Computed values

DD-PBE0 on r²SCAN geometries gives an interstitial Cu in porous organosilicate glass (SiCOH) (methyl:Si ratio 2:3) (total cell charge 0, mean over cells of the lowest-energy site) (remark: not checked against measurements; the glass is a bond-switching model) an E_sol (ref. free Cu atom) of 0.12 eV.

DFT-r2SCAN predicts that a Cu_Ti center in cubic TiN (Fm-3m, No. 225) (remark: not checked against measurements) has a solution energy of Cu relative to bulk Cu and bulk Ti of 4.60 eV.

PBEsol on r²SCAN geometries gives an extra Zn atom in porous organosilicate glass (SiCOH) with two methyl groups to three Si (charge 0, mean over cells' lowest sites) (remark: not checked against measurements; the glass is a bond-switching model) a solution energy referenced to bulk Zn of 1.51 eV and an E_sol (ref. free Zn atom) of -0.07 eV.

rev-vdW-DF2 on r²SCAN+rVV10 geometries predicts that one H2 molecule in vitreous Ta2O5 (most stable site in a single supercell, center 2.59 Å from the nearest unperturbed host atom, shortest guest–host distance d(H–O) = 2.36 Å) (remark: not checked against measurements; a learned potential made the glass) has a solution energy E_sol (gas-phase reference, negative = bound) of -0.06 eV.

PBEsol on r²SCAN geometries predicts that an extra In atom in amorphous SiBCN with 8% H (charge +1, Fermi level at mid-gap, mean over cells' lowest sites) (remark: not checked against measurements; the glass is a bond-switching model; the guest binds to a flaw of the glass in some cells; the glass settled further in some cells; this method may prefer other sites) has a solution energy referenced to bulk In of 0.50 eV and an E_sol (ref. free In atom) of -2.23 eV.

RPBE on r²SCAN geometries predicts that interstitial Mn in TiSi2 (Fddd) (remark: not checked against measurements) has a solution energy of Mn relative to bulk Mn of 1.95 eV.

r²SCAN+rVV10 gives one H2O molecule in OSG network (SiCOH) of composition Si32C16O48H32 whose bridging units are 25% CH2 (most stable site in a single supercell, center 2.52 Å from the nearest unperturbed host atom, shortest guest–host distance d(H–O) = 2.09 Å) (remark: not checked against measurements; the glass is a bond-switching model) a solution energy E_sol (gas-phase reference, negative = bound) of -0.55 eV and a change in zero-point energy on dissolution of 0.08 eV.

PBE0-D3(BJ) on r²SCAN+rVV10 geometries predicts that one H2O molecule in vitreous Sc2O3 (most stable site in a single supercell, center 2.03 Å from the nearest unperturbed host atom, shortest guest–host distance d(H–O) = 1.34 Å) (remark: not checked against measurements; a learned potential made the glass; bonds of the glass change; for the intact gas, which may also react with the glass) has a solution energy E_sol (gas-phase reference, negative = bound) of -0.06 eV.

PBE0-D3(BJ) on r²SCAN+rVV10 geometries gives one H2O molecule in hydrogenated amorphous silicon, with 10% H (modelled as H12Si108) (at one cell's lowest site, centred 2.81 Å from the nearest atom of the undisturbed glass, closest contact H to Si 2.52 Å) (remark: not checked against measurements; a learned potential made the glass; for the intact gas, which may also react with the glass) a solution energy E_sol (gas-phase reference, negative = bound) of -0.21 eV.

DD-PBE0 on r²SCAN geometries gives amorphous Si2N2O with one added La atom (net charge +2, Fermi energy at midgap, cell average over ground-state sites) (remark: not checked against measurements; a learned potential made the glass; charge or spin leaves the guest in some cells; the guest binds to a flaw of the glass in some cells; the glass settled further in some cells) an E_sol (ref. free La atom) of -4.77 eV.

DFT-r2SCAN gives a Ni_Mo center in tetragonal MoSi2 (I4/mmm, No. 139) (remark: not checked against measurements; may not be converged with the cell's size) a solution energy of Ni relative to bulk Ni and bulk Mo of 2.38 eV.

PBEsol on r²SCAN geometries gives amorphous Si4O5N2 with one added Na atom (total cell charge 0, mean over cells of the lowest-energy site) (remark: not checked against measurements; a learned potential made the glass; charge or spin leaves the guest in some cells) a solution energy referenced to bulk Na of -0.67 eV and an E_sol (ref. free Na atom) of -1.83 eV.

r²SCAN on r²SCAN+rVV10 geometries predicts that one H2O molecule in a-SiO2 with OH:Si = 1:6 (Si36O75H6 cell) (most stable site in a single supercell, center 2.41 Å from the nearest unperturbed host atom, shortest guest–host distance d(O–H) = 1.65 Å) (remark: not checked against measurements; the glass is a bond-switching model) has a solution energy E_sol (gas-phase reference, negative = bound) of -0.66 eV.

HSE06 on r²SCAN geometries predicts that amorphous Nb2O5 with one added Cu atom (net charge +2, Fermi energy at midgap, cell average over ground-state sites) (remark: not checked against measurements; a learned potential made the glass; the glass settled further in some cells) has an E_sol (ref. free Cu atom) of -4.21 eV.

DFT-r2SCAN predicts that O at a vacancy trap on the Ti sublattice of hexagonal TiB2 (P6/mmm, No. 191) (O coordinated by 2 B, vacancy formation energy included, O from H2O releasing H2, removed Ti referenced to elemental Ti) (remark: not checked against measurements) has a solution energy E_sol excluding zero-point energy of 8.12 eV and a solution energy E_sol including zero-point energy of 7.92 eV.

PBE0-D3(BJ) on r²SCAN+rVV10 geometries gives one Kr atom in fluorosilicate glass (SiOF) with 7 atomic percent fluorine (model composition Si36F8O68) (most stable site in a single supercell, center 3.3 Å from the nearest unperturbed host atom, shortest guest–host distance d(Kr–F) = 3.32 Å) (remark: not checked against measurements; the glass is a bond-switching model) a solution energy E_sol (gas-phase reference, negative = bound) of -0.29 eV.

RPBE on r²SCAN geometries predicts that Co on Mo's site in MoC (P-6m2) (remark: not checked against measurements) has a solution energy of Co relative to bulk Co and bulk Mo of 2.32 eV.

rev-vdW-DF2 on r²SCAN+rVV10 geometries gives one Xe atom in Si27C18O45H54 model of organosilicate glass (SiCOH) with a methyl-to-silicon ratio of 2:3 (most stable site in a single supercell, center 2.63 Å from the nearest unperturbed host atom, shortest guest–host distance d(Xe–H) = 2.97 Å) (remark: not checked against measurements; the glass is a bond-switching model) a solution energy E_sol (gas-phase reference, negative = bound) of 0.01 eV.

PBE0-D3(BJ) on r²SCAN+rVV10 geometries predicts that one He atom in vitreous ZrSiO4 (most stable site in a single supercell, center 2.53 Å from the nearest unperturbed host atom, shortest guest–host distance d(He–O) = 2.56 Å) (remark: not checked against measurements; a learned potential made the glass) has a solution energy E_sol (gas-phase reference, negative = bound) of 0.03 eV.

r²SCAN+rVV10 predicts that one Kr atom in amorphous silicon nitride with 20 at.% incorporated H (SiN:H, simulated as Si44N62H26) (most stable site in a single supercell, center 0.73 Å from the nearest unperturbed host atom, shortest guest–host distance d(Kr–H) = 2.29 Å) (remark: not checked against measurements; the glass is a bond-switching model) has a solution energy E_sol (gas-phase reference, negative = bound) of 0.45 eV and a change in zero-point energy on dissolution of 0.02 eV.

DFT-r2SCAN predicts that F at a vacancy trap on the Al sublattice of tetragonal CuAl2 (I4/mcm, No. 140) (F with 2 neighboring Al, incl. vacancy formation, μ_F from HF with H2 released, μ_Al from pure Al) (remark: not checked against measurements) has a solution energy E_sol excluding zero-point energy of 0.30 eV and a solution energy E_sol including zero-point energy of 0.24 eV.

PBEsol on r²SCAN geometries gives a Ni_Ti center in tetragonal Ti2N (P42/mnm, No. 136) (Δμ_i ≤ 0 and vacancy E_f ≥ 0 as the only bounds on the rich limits, no limits from other compounds) (remark: not checked against measurements) a solution energy of Ni under Ti-rich conditions, relative to bulk Ni of 2.56 eV and a solution energy of Ni under N-rich conditions, relative to bulk Ni of 0.35 eV.

r²SCAN on r²SCAN+rVV10 geometries predicts that one NH3 molecule in SiOCN glass (H atomic fraction 11%, model stoichiometry Si40O40N18C10H14) (most stable site in a single supercell, center 1.99 Å from the nearest unperturbed host atom, shortest guest–host distance d(N–H) = 1.87 Å) (remark: not checked against measurements; the glass is a bond-switching model) has a solution energy E_sol (gas-phase reference, negative = bound) of -0.51 eV.

PBEsol on r²SCAN geometries predicts that an Al_Mo center in orthorhombic Mo2C (Pbcn, No. 60) (remark: not checked against measurements) has a solution energy of Al relative to bulk Al and bulk Mo of 0.51 eV.

PBEsol on r²SCAN geometries predicts that amorphous Ta50N32O18 with one added Ti atom (geometry-optimized from the largest cavities, site average) (remark: not checked against measurements; a learned potential made the glass; the glass settled further at some sites) has a solution energy referenced to bulk Ti of -1.70 eV.

PBEsol on rescaled r²SCAN geometries predicts that C at a vacancy trap on the Au sublattice of cubic AuAl2 (Fm-3m, No. 225) (6-fold Al-coordinated C, relative to the defect-free host, chemical potentials of diamond and pure Au) (remark: not checked against measurements) has a solution energy E_sol excluding zero-point energy of 3.68 eV.

r²SCAN+rVV10 gives one HCl molecule in vitreous SiO2 (most stable site in a single supercell, center 3.21 Å from the nearest unperturbed host atom, shortest guest–host distance d(H–O) = 2.01 Å) (remark: not checked against measurements; a learned potential made the glass) a solution energy E_sol (gas-phase reference, negative = bound) of -0.47 eV and a change in zero-point energy on dissolution of 0.05 eV.

DFT-r2SCAN predicts that a La_Rh center in cubic Rh (Fm-3m, No. 225) (remark: not checked against measurements) has a solution energy of La relative to bulk La of 0.39 eV.

RPBE on r²SCAN geometries predicts that amorphous Ru46W28N26 with one added Cu atom (geometry-optimized from the largest cavities, site average) (remark: not checked against measurements; a learned potential made the glass; the glass settled further at some sites) has a solution energy referenced to bulk Cu of 0.49 eV.

r²SCAN on r²SCAN+rVV10 geometries predicts that one CO molecule in organosilicate glass (SiCOH) with one methyl group to each Si (modelled as Si22C22O33H66) (at one cell's lowest site, centred 1 Å from the nearest atom of the undisturbed glass, closest contact O to H 2.65 Å) (remark: not checked against measurements; the glass is a bond-switching model) has a solution energy E_sol (gas-phase reference, negative = bound) of -0.05 eV.

PBE0-D3(BJ) on r²SCAN+rVV10 geometries gives one Cl2 molecule in hydrogenated amorphous carbon with 36 atomic percent hydrogen (simulated as C96H54) (most stable site in a single supercell, center 1.5 Å from the nearest unperturbed host atom, shortest guest–host distance d(Cl–H) = 2.18 Å) (remark: not checked against measurements; the glass is a bond-switching model; for the intact gas, which may also react with the glass) a solution energy E_sol (gas-phase reference, negative = bound) of 1.42 eV.

PBEsol on r²SCAN geometries predicts that an extra In atom in porous organosilicate glass (SiCOH) with two methyl groups to three Si (charge +1, Fermi level at mid-gap, mean over cells' lowest sites) (remark: not checked against measurements; the glass is a bond-switching model) has a solution energy referenced to bulk In of 1.06 eV and an E_sol (ref. free In atom) of -1.66 eV.